Computed values

With r2SCAN+rVV10, we obtain for hexagonal Ge2Bi2Te5 (space group P-3m1) a cell volume per atom of 31.2 Å3/atom.